Crystal	Symmetry	Case	Method	Resistivity times mean free path, ρλ (along c) [10⁻¹⁶ Ω m²]
Pt2Al3	P-3m1	-	r2SCAN meta-GGA	28.37
hcp Mg	P63/mmc	-	DFT (PBEsol)	9.203
BaSi2	P-3m1	lattice parameters set to CaSi2 values	r2SCAN meta-GGA	25.44
CaPt5	P6/mmm	-	DFT (PBEsol)	8.640